First-principles data

## A-type Pu2O3, +3.6% [11-20] uniaxial strain
DFT (PBEsol) results
mean transverse normal strain: -1.410 %